r2SCAN+rVV10 with HSE06 band edges run on cubic BP (110)/orthorhombic Sr2Ta2O7 (010) heterostructure finished: valence band step from Sr2Ta2O7 to BP = 1.07 eV, conduction band step from Sr2Ta2O7 to BP = -1.34 eV
r2SCAN run on Ir5 Rh3 (P4/mmm, No. 123) finished: density ρ = 18.79 g/cm³, formation energy ΔEcp relative to the most competing phases = 12 meV atom⁻¹, atomisation energy per atom = 6.51 eV per atom, DOS at EF = 0.99 per eV per atom